Calculated properties

compound; symmetry; system; method; remark; result
VOF3; P21/c; interstitial F, in equilibrium with the phases into which the crystal would decompose; r2SCAN+rVV10 with HSE06 band edges; -; formation energy with Fermi level in mid gap 2.97 eV
β-CoB4O7; -; -; r2SCAN+U; -; energy of formation -2.43 eV/atom
ZrS3; Cmcm; N substitutional on S, site 8g at 0.2 0.91 0.25; r2SCAN+rVV10 with HSE06 band edges; -; "unpaired electrons (charge +1) 0.00; unpaired electrons (charge 0) 1; unpaired electrons (charge -1) 0.00"
BN; F-43m; Mg substitutional on B next to a Si substitutional on B; hybrid DFT (HSE06); at or just beyond a band edge in HSE06; "transition level above valence band (0/-2) 6.10 eV; transition level below conduction band (0/-2) -0.30 eV"
TlLuTe2; R-3m; Te vacancy, in the growth that favours it most; r2SCAN+rVV10 with HSE06 band edges; further charges may be stable; formation energy with Fermi level in mid gap 2.50 eV
TaVO4(110) slab; C2/m; top layer O, then O and V, from the bulk band edges; r2SCAN+U; -; ionization energy 5.41 eV
ordered CoGa0.5Al0.5; P4/mmm; neutral Al vacancy, Al-rich; DFT (r2SCAN); ends as Co on Al's site beside a vacancy of Co; "unrelaxed formation energy 3.01 eV; change of net moment 1.5 μB"
CdBeTe2; I-42d; self-trapped electron; r2SCAN+rVV10; no self-trapped carrier was found; trapping energy 0.00 eV
α-Mg2V2O7; -; O self-interstitial, in the growth that favours it most; r2SCAN with HSE06 band edges; -; "formation energy with Fermi level at valence band top (charge +2) -0.86 eV; formation energy with Fermi level at valence band top (charge +1) 1.44 eV; formation energy with Fermi level at valence band top (charge 0) 2.61 eV; formation energy with Fermi level at valence band top (charge -1) 6.25 eV; formation energy with Fermi level at valence band top (charge -2) 8.99 eV"
MgTa0.5Bi1.5O6; P42/mnm; random alloy; hybrid DFT (HSE06); -; theoretical band gap 1.68 eV
inverse spinel MgGa2O4(110) slab; P4_122; top layer half a plane of Ga, then MgGaO4, from the bulk band edges; DFT (r2SCAN); -; electron affinity 2.93 eV
Ti2V2Ru(101) slab; I4/mmm; top layer Ti, then V; DFT (r2SCAN); -; outer atoms move out from slab middle (Ti) -0.18 Å